At the r²SCAN level, Mg7Si8O22F2 (Pnnm) shows an electron DOS mass mde of 0.48 mₑ, an effective density of states in the conduction band at room temperature of 8.3e+18 cm⁻³, an energy separation between the two lowest conduction bands of 0.38 eV, a valence-band hole effective mass of 5.7 mₑ, a valence band DOS mass of 5.5 mₑ and a VB effective density of states at room temperature of 3.3e+20 cm⁻³.